Computed values

Task: estimate the SevenNet-l3i5 (machine-learned potential) result for Cr6IrRh (Pm-3).
Answer: energy of mixing from Cr3Ir and Cr3Rh in the Pm-3n structure 1.112 meV/atom